Calculations on NiRh2Pt5 (space group Fmmm) with r²SCAN (remark: metallic, and in good metals electrons carry most of the heat) yield a ratio of bulk to shear moduli (K/G) of 2.47, a longitudinal sound velocity of 4.59 km/s, a shear wave velocity of 2.35 km/s, an average acoustic velocity of 2.64 km/s, a Debye temperature of 322 K and a κ_min of 0.87 W/mK. Calculations on SrAl12O19 (space group P63mc) with r²SCAN yield a ratio of bulk to shear moduli (K/G) of 1.64, a longitudinal sound velocity of 9.65 km/s, a shear wave velocity of 5.60 km/s, an average acoustic velocity of 6.21 km/s, a Debye temperature of 881 K and a κ_min of 2.6 W/mK. With r²SCAN, we obtain for In3 Ni2 Y2 (space group #12) (remark: metallic, and in good metals electrons carry most of the heat) a ratio of bulk to shear moduli (K/G) of 2.46, a longitudinal sound velocity of 4.30 km/s, a shear wave velocity of 2.21 km/s, an average acoustic velocity of 2.47 km/s, a Debye temperature of 269 K and a κ_min of 0.65 W/mK. Calculations on Eu1 K1 O8 W2 (space group #15) with r²SCAN yield a ratio of bulk to shear moduli (K/G) of 2.18, a longitudinal sound velocity of 4.61 km/s, a shear wave velocity of 2.46 km/s, an average acoustic velocity of 2.75 km/s, a Debye temperature of 343 K and a κ_min of 0.93 W/mK. With r²SCAN, we obtain for N1 S3 Se3 Y8 (space group #166) (remark: metallic, and in good metals electrons carry most of the heat) a ratio of bulk to shear moduli (K/G) of 1.56, a longitudinal sound velocity of 5.52 km/s, a shear wave velocity of 3.24 km/s, an average acoustic velocity of 3.59 km/s, a Debye temperature of 376 K and a κ_min of 0.83 W/mK. With r2SCAN+rVV10, we obtain for S1 Sb2 (space group #164) (remark: metallic, and in good metals electrons carry most of the heat) a ratio of bulk to shear moduli (K/G) of 1.69, a longitudinal sound velocity of 3.41 km/s, a shear wave velocity of 1.96 km/s, an average acoustic velocity of 2.18 km/s, a Debye temperature of 215 K and a κ_min of 0.45 W/mK. With r²SCAN, we obtain for Fe1 Ga2 Rh4 Sc1 (space group #123) (remark: metallic, and in good metals electrons carry most of the heat) a ratio of bulk to shear moduli (K/G) of 2.19, a longitudinal sound velocity of 5.76 km/s, a shear wave velocity of 3.07 km/s, an average acoustic velocity of 3.43 km/s, a Debye temperature of 423 K and a κ_min of 1.1 W/mK. With r²SCAN, we obtain for C3 Mo1 Sc2 W1 (space group #8) (remark: metallic, and in good metals electrons carry most of the heat) a ratio of bulk to shear moduli (K/G) of 1.39, a longitudinal sound velocity of 6.74 km/s, a shear wave velocity of 4.08 km/s, an average acoustic velocity of 4.51 km/s, a Debye temperature of 572 K and a κ_min of 1.5 W/mK. Calculations on Ge3 Pd1 Sc4 (space group #25) with r²SCAN (remark: metallic, and in good metals electrons carry most of the heat) yield a ratio of bulk to shear moduli (K/G) of 2.09, a longitudinal sound velocity of 5.45 km/s, a shear wave velocity of 2.95 km/s, an average acoustic velocity of 3.29 km/s, a Debye temperature of 366 K and a κ_min of 0.88 W/mK. With r2SCAN+rVV10, we obtain for C8H10K4O13 (space group C2) a ratio of bulk to shear moduli (K/G) of 2.83, a longitudinal sound velocity of 4.52 km/s, a shear wave velocity of 2.21 km/s, an average acoustic velocity of 2.49 km/s, a Debye temperature of 335 K and a κ_min of 1.0 W/mK. With r²SCAN, we obtain for Nb1 Rh5 Ti6 (space group #71) (remark: metallic, and in good metals electrons carry most of the heat) a ratio of bulk to shear moduli (K/G) of 2.83, a longitudinal sound velocity of 5.90 km/s, a shear wave velocity of 2.89 km/s, an average acoustic velocity of 3.25 km/s, a Debye temperature of 392 K and a κ_min of 1.1 W/mK. Calculations on Bi2 Mn1 Ni1 O6 (space group #146) with r2SCAN+U yield a ratio of bulk to shear moduli (K/G) of 2.04, a longitudinal sound velocity of 4.91 km/s, a shear wave velocity of 2.67 km/s, an average acoustic velocity of 2.98 km/s, a Debye temperature of 390 K and a κ_min of 1.1 W/mK. With r²SCAN, we obtain for Ca3 N6 Nb1 Zr2 (space group #12) (remark: metallic, and in good metals electrons carry most of the heat) a ratio of bulk to shear moduli (K/G) of 1.32, a longitudinal sound velocity of 8.48 km/s, a shear wave velocity of 5.20 km/s, an average acoustic velocity of 5.74 km/s, a Debye temperature of 730 K and a κ_min of 1.9 W/mK. With r²SCAN, we obtain for Br1 Eu2 H3 (space group #164) a ratio of bulk to shear moduli (K/G) of 1.57, a longitudinal sound velocity of 3.48 km/s, a shear wave velocity of 2.04 km/s, an average acoustic velocity of 2.26 km/s, a Debye temperature of 263 K and a κ_min of 0.64 W/mK. With r²SCAN, we obtain for Ca2 Mg1 Pd1 Sr1 (space group #123) (remark: metallic, and in good metals electrons carry most of the heat) a ratio of bulk to shear moduli (K/G) of 1.90, a longitudinal sound velocity of 4.10 km/s, a shear wave velocity of 2.28 km/s, an average acoustic velocity of 2.54 km/s, a Debye temperature of 234 K and a κ_min of 0.46 W/mK. With r²SCAN, we obtain for Cu3 Ga1 Zr4 (space group #25) (remark: metallic, and in good metals electrons carry most of the heat) a ratio of bulk to shear moduli (K/G) of 3.26, a longitudinal sound velocity of 4.90 km/s, a shear wave velocity of 2.28 km/s, an average acoustic velocity of 2.57 km/s, a Debye temperature of 293 K and a κ_min of 0.77 W/mK. Calculations on Ag3 F6 Mn1 (space group #14) with r2SCAN+U yield a ratio of bulk to shear moduli (K/G) of 5.82, a longitudinal sound velocity of 3.49 km/s, a shear wave velocity of 1.30 km/s, an average acoustic velocity of 1.48 km/s, a Debye temperature of 183 K and a κ_min of 0.59 W/mK. Calculations on Ti4AsPN2 (space group P-6m2) with r²SCAN (remark: metallic, and in good metals electrons carry most of the heat) yield a ratio of bulk to shear moduli (K/G) of 1.54, a longitudinal sound velocity of 8.31 km/s, a shear wave velocity of 4.90 km/s, an average acoustic velocity of 5.43 km/s, a Debye temperature of 697 K and a κ_min of 1.9 W/mK. With r²SCAN, we obtain for Al2 Au2 La1 Mg1 (space group #164) (remark: metallic, and in good metals electrons carry most of the heat) a ratio of bulk to shear moduli (K/G) of 2.11, a longitudinal sound velocity of 4.25 km/s, a shear wave velocity of 2.29 km/s, an average acoustic velocity of 2.55 km/s, a Debye temperature of 276 K and a κ_min of 0.65 W/mK. Calculations on Ba3 Cu2 O10 Pt1 Y2 (space group #12) with r²SCAN yield a ratio of bulk to shear moduli (K/G) of 2.11, a longitudinal sound velocity of 5.26 km/s, a shear wave velocity of 2.84 km/s, an average acoustic velocity of 3.17 km/s, a Debye temperature of 388 K and a κ_min of 1.0 W/mK. Calculations on As1 Se2 (space group #12) with r2SCAN+rVV10 yield a ratio of bulk to shear moduli (K/G) of 2.32, a longitudinal sound velocity of 3.01 km/s, a shear wave velocity of 1.57 km/s, an average acoustic velocity of 1.76 km/s, a Debye temperature of 180 K and a κ_min of 0.40 W/mK. Calculations on Ca2 Ge3 Mg1 Zn4 (space group #115) with r²SCAN (remark: metallic, and in good metals electrons carry most of the heat) yield a ratio of bulk to shear moduli (K/G) of 1.47, a longitudinal sound velocity of 4.94 km/s, a shear wave velocity of 2.95 km/s, an average acoustic velocity of 3.26 km/s, a Debye temperature of 362 K and a κ_min of 0.84 W/mK. Calculations on MgHf4Zn5 (space group P4/mmm) with r²SCAN (remark: metallic, and in good metals electrons carry most of the heat) yield a ratio of bulk to shear moduli (K/G) of 2.39, a longitudinal sound velocity of 4.03 km/s, a shear wave velocity of 2.09 km/s, an average acoustic velocity of 2.34 km/s, a Debye temperature of 268 K and a κ_min of 0.68 W/mK. With r2SCAN+rVV10, we obtain for In2 La1 Se4 Y1 (space group #10) a ratio of bulk to shear moduli (K/G) of 1.81, a longitudinal sound velocity of 3.59 km/s, a shear wave velocity of 2.03 km/s, an average acoustic velocity of 2.25 km/s, a Debye temperature of 217 K and a κ_min of 0.44 W/mK. With r²SCAN, we obtain for B4 Mn2 Ti1 (space group #71) (remark: metallic, and in good metals electrons carry most of the heat) a ratio of bulk to shear moduli (K/G) of 1.09, a longitudinal sound velocity of 9.75 km/s, a shear wave velocity of 6.27 km/s, an average acoustic velocity of 6.88 km/s, a Debye temperature of 1004 K and a κ_min of 3.0 W/mK. Calculations on Fe3 Ni4 V2 (space group #12) with r²SCAN (remark: metallic, and in good metals electrons carry most of the heat) yield a ratio of bulk to shear moduli (K/G) of 2.23, a longitudinal sound velocity of 5.99 km/s, a shear wave velocity of 3.17 km/s, an average acoustic velocity of 3.55 km/s, a Debye temperature of 468 K and a κ_min of 1.3 W/mK. Calculations on Mn3In2Sb3O14 (space group C2/m) with r2SCAN+U yield a ratio of bulk to shear moduli (K/G) of 2.03, a longitudinal sound velocity of 6.80 km/s, a shear wave velocity of 3.71 km/s, an average acoustic velocity of 4.13 km/s, a Debye temperature of 541 K and a κ_min of 1.5 W/mK. Calculations on La1 O2 (space group #2) with r²SCAN yield a ratio of bulk to shear moduli (K/G) of 2.43, a longitudinal sound velocity of 5.28 km/s, a shear wave velocity of 2.72 km/s, an average acoustic velocity of 3.05 km/s, a Debye temperature of 357 K and a κ_min of 0.92 W/mK. With r2SCAN+U, we obtain for In2 O7 V2 (space group #8) a ratio of bulk to shear moduli (K/G) of 2.85, a longitudinal sound velocity of 6.24 km/s, a shear wave velocity of 3.05 km/s, an average acoustic velocity of 3.43 km/s, a Debye temperature of 430 K and a κ_min of 1.2 W/mK. With r²SCAN, we obtain for Fe4 Hf1 P12 (space group #204) (remark: metallic, and in good metals electrons carry most of the heat) a ratio of bulk to shear moduli (K/G) of 1.29, a longitudinal sound velocity of 7.90 km/s, a shear wave velocity of 4.88 km/s, an average acoustic velocity of 5.39 km/s, a Debye temperature of 674 K and a κ_min of 1.7 W/mK. With r²SCAN, we obtain for Mo2 Nb1 Zr1 (space group #123) (remark: metallic, and in good metals electrons carry most of the heat) a ratio of bulk to shear moduli (K/G) of 4.81, a longitudinal sound velocity of 5.10 km/s, a shear wave velocity of 2.06 km/s, an average acoustic velocity of 2.33 km/s, a Debye temperature of 267 K and a κ_min of 0.76 W/mK. Calculations on Cr3 O8 Rb1 (space group #12) with r2SCAN+U yield a ratio of bulk to shear moduli (K/G) of 1.56, a longitudinal sound velocity of 4.24 km/s, a shear wave velocity of 2.50 km/s, an average acoustic velocity of 2.77 km/s, a Debye temperature of 330 K and a κ_min of 0.82 W/mK.